YCs$_{2}$SbTe$_{4}$ (P2/m) was studied in PBEsol, where its theoretical min. direct gap equals 1.366 eV.

Within DD-r2SCANH, Li$_{3}$H$_{3}$P$_{2}$ (Pm) is found to have a theoretical min. direct gap of 3.512 eV.

Within HSE06+D3, CdSiS$_{3}$ (R$\bar{3}$) is found to have a theoretical min. direct gap of 2.643 eV.

Within HSE06, In$_{2}$Ga$_{2}$P$_{3}$Bi (Cmm2) is found to have a theoretical min. direct gap of 0.249 eV.